Simulation summary

Task: estimate the rev-vdW-DF2 result for the band of the Si-O stretch of O bonded to two Si (mixed with the O-Si stretch of SiH3 bonded to O; one mode per cell) at the reacting site after the step O-H* + SiH3(NiPr2) → O-SiH3* + HNiPr2 on amorphous SiO₂ with 4.1 OH/nm² (cell covering 1.5 square nanometres) (remark: not checked against measurements; one small patch, and a learned potential made the glass; the product may have lower forms).
Answer: IR intensity per cell with the field normal to the surface 110 km/mol

Q: What does r2SCAN molecular dynamics give for one impact of a neutral 15 eV Ar atom on clean Si(100) surface with the p(2×2) buckled-dimer reconstruction (launched straight down at a 0 K slab, toward a spot 0.1 Å from the highest Si atom, on a line 0.10 Å from a top Si and 1.82 Å from another Si 1.4 Å below the top, depths counted down from the highest host atom, negative values lying above it) (remark: one trajectory, not a mean)?
A: The distance between the projectile and the closest atom at time 1.3 fs is 3.80 angstrom, the distance between the projectile and the closest atom at time 8.9 fs is 3.15 angstrom, the distance between the projectile and the closest atom at time 16.7 fs is 2.52 angstrom, the distance between the projectile and the closest atom at time 24.9 fs is 1.95 angstrom, the distance between the projectile and the closest atom at time 32.5 fs is 1.69 angstrom and the distance between the projectile and the closest atom at time 36.9 fs is 1.77 angstrom.

Q: What does r2SCAN+rVV10 give for the reaction N-H* + SiPh(OMe)3 → N-SiPh(OMe)2* + MeOH (SiPh(OMe)3 = trimethoxy(phenyl)silane) on a-Si₃N₄ slab terminated by NH₂ (4.3 nm⁻²) and NH (4.3 nm⁻²) (cell footprint 1.16 nm²) (remark: one patch of a glass that a learned potential made; the slab has a lower form)?
A: The partial charge of the reacting N atom at the transition state from Bader analysis is -2.24 e, the partial charge of the reacting H atom at the transition state from Bader analysis is 0.55 e, the partial charge of the reacting Si atom at the transition state from Bader analysis is 3.20 e and the partial charge of the reacting O atom at the transition state from Bader analysis is -1.27 e.

Q: What does r2SCAN give for the antipolar o-phase of HfO₂ with space group P 2_1/b 2_1/c 2_1/a (Pbca) (in-plane lattice fixed to the polar phase's (101) plane at -1% biaxial strain, most stable orientation of this phase) (remark: not checked against measurements)?
A: The pseudocubic lattice parameter, shortest axis is 4.980 angstrom, the intermediate pseudocubic lattice parameter is 5.055 angstrom and the longest cell edge in the pseudocubic setting is 5.224 angstrom.

Q: What does PBEsol ΔSCF on r2SCAN+rVV10 geometries give for a C atom (bonded to H, 2 C and Hf; one of 10 alike) of intact adsorbed HfCp2Me2 on O-precovered Ru(0001) (0.25 ML, hcp sites, 2×2) (coverage 0.99 × 10¹⁴ cm⁻²) (remark: not checked against measurements; at best metastable, as a reacted form is lower; the hole is probably overscreened in this small cell)?
A: The core-level C 1s binding-energy shift (relative to C bonded to H, 2 C and Hf in gaseous HfCp2Me2, after adding the adsorbate-free surface's work function) is 0.32 eV.

Q: What does PBE0-D3(BJ)//ωB97X-D3(BJ) give for the gas-phase dissociative ionization e⁻ + RhOCl2 → RhOCl⁺ + Cl + 2 e⁻ (remark: not checked against measurements; a ground state's spin is unsure)?
A: The thermochemical threshold at 0 K is 12.79 eV.

Task: estimate the transition-state theory on CCSD(T)//PBE0-D3(BJ) result for the gas-phase reaction ZnBr2 + H2S → ZnBr(SH) + HBr (remark: not checked against measurements; the saddle lies below the separated products; the barrier from the reactants' complex may be much higher).
Answer: log10 of the pseudo-first-order rate coefficient (s⁻¹) at 200 °C under 100 Pa of the co-reactant -1.2, log10 of the pseudo-first-order rate coefficient (s⁻¹) at 300 °C under 100 Pa of the co-reactant -0.3 and log10 of the pseudo-first-order rate coefficient (s⁻¹) at 400 °C under 100 Pa of the co-reactant 0.4

Task: estimate the r2SCAN ΔSCF on r2SCAN+rVV10 geometries result for a C atom (bonded to 2 H, C and S) of intact adsorbed EtSH on clean (111) surface of aluminum (coverage 0.91 × 10¹⁴ cm⁻²) (remark: its lab check passed, but had no case like this).
Answer: C 1s XPS peak position on a Fermi-referenced binding-energy scale calibrated with one measured line 285.90 eV

Q: What does HSE06 on r2SCAN geometries give for an In atom (bonded to 5 O; to 6 O without the defect; 2.21 Å from the defect) at an O vacancy (charge 0; the missing O was bonded to 3 In and 1 Ga; nearest metals Ga at 1.8 Å, In at 1.8 Å, In at 2.2 Å, In at 2.5 Å and Ga at 3.3 Å) in amorphous indium-gallium oxide (1:1 In:Ga) (remark: such values missed their lab check, which had only other elements; a learned potential made the glass)?
A: The indium-115 quadrupolar coupling C_Q is -232 MHz.

Q: What does ωB97M-V//ωB97X-D3(BJ) give for the gas-phase reaction HfCl4 + SiH(NH2)3 → HfHCl3 + SiCl(NH2)3 (second reactant: a molecular model of a hydride on nitride; surface modeled: silicon nitride) (remark: another of the model's groups binds in the highest saddle, which may lie too low)?
A: The κ_Eckart (highest TS, 100 °C) is 1, the κ_Eckart (highest TS, 200 °C) is 1, the κ_Eckart (highest TS, 300 °C) is 1 and the κ_Eckart (highest TS, 400 °C) is 1.

Q: What does RPBE//rev-vdW-DF2 give for surface-bound CH₂N on silicon-terminated tetragonal MoSi₂(112) (remark: the same calculation in rev-vdW-DF2 missed its lab check)?
A: The formation energy relative to CH₄(g), NH₃(g) and H₂(g) is 1.73 eV.

Q: What does ωB97M-V//ωB97X-D3(BJ) give for gaseous AsH2(OiPr) (name: isopropoxyarsine) (remark: not checked against measurements)?
A: The ionization energy without geometry relaxation is 9.93 eV.

Q: What does transition-state theory on optB88-vdW//r2SCAN+rVV10 give for the reaction [C2H3O2]* + Ru(tmm)(CO)3 → [C2H3O2]Ru(tmm)(CO)2* + CO (Ru(tmm)(CO)3 = tricarbonyl(trimethylenemethane)ruthenium) at a full inhibitor layer of acetic acid (bound by AcOH + OH* → C2H3O2* + H2O; 3.9 per nm²) on amorphous Ta₂O₅ with 4.7 OH/nm² (1.27 nm² slab cell, gas phase at 10 Pa) (remark: not checked against measurements; from a constrained structure, not a true saddle; one patch of a glass that a learned potential made; the slab has a lower form; with estimated vibrations)?
A: The log10 of the net rate per site in s⁻¹ at 150 °C, for this reaction in the absence of competing ones is -11.3, the log10 of the net rate per site in s⁻¹ at 250 °C, for this reaction in the absence of competing ones is -9.3 and the log10 of the net rate per site in s⁻¹ at 350 °C, for this reaction in the absence of competing ones is -7.8.

Q: What does r2SCAN give for an O atom (of a hydroxyl; neighbours In at 2.30 Å (which has 6 O), In at 2.33 Å (5 O), In at 2.33 Å (5 O); H at 0.971 Å; 0.97 Å from the defect) at interstitial H (charge -1; as a hydroxyl; nearest metals Zn at 2.5 Å, In at 2.7 Å, In at 2.7 Å, In at 2.9 Å and Ga at 3.1 Å) in amorphous In-Ga-Zn oxide (In:Ga:Zn = 4:2:3) (remark: not checked against measurements; a learned potential made the glass; it may ionize in a larger cell; metals trap two of the electrons, and in HSE06 such forms are almost never as stable as charge +1; without the cell's charged background, about 0.2 eV higher per unit of positive charge; with the core hole its sign may differ)?
A: The initial-state contribution to the O 1s binding energy shift from the average over O atoms in the defect-free film is 0.55 eV and the O 1s binding energy shift without final-state effects, relative to the same atom in the absence of the defect is 0.80 eV.

Task: estimate the detailed balance with unit sticking on r2SCAN+rVV10//rev-vdW-DF2 result for cyclo[CH(SiI3)CHCHCHCH] adsorbed on Si-terminated C49-TiSi2(021) (axes a < c < b) (remark: the same calculation in rev-vdW-DF2 missed its lab check on binding energies).
Answer: log10 of the rate constant for desorption in s⁻¹ at 200 °C 4.2, log10 of the rate constant for desorption in s⁻¹ at 300 °C 6.9 and log10 of the rate constant for desorption in s⁻¹ at 400 °C 8.8

Q: What does r2SCAN give for an O atom (bonded to 1 In, 1 Ga and 1 Zn; 3.19 Å from the defect) at interstitial H (charge +1; as a hydroxyl; nearest metals Zn at 2.6 Å, In at 2.6 Å, In at 2.7 Å, Ga at 3.4 Å and Ga at 3.4 Å) in a-InGaZnO₄ cooled at a rate of 270 × 10¹² K/s (remark: not checked against measurements; a learned potential made the glass; without the cell's charged background, about 0.2 eV higher per unit of positive charge; with the core hole its sign may differ)?
A: The initial-state contribution to the O 1s binding energy shift from the average over O atoms in the defect-free film is 0.26 eV and the O 1s binding energy shift without final-state effects, relative to the same atom in the absence of the defect is -0.01 eV.